Calculated properties

K3OBr (100) in P4/mbm, no. 127, 18.2 Å thick film by HSE06 hybrid DFT => computed smallest direct gap 1.513 eV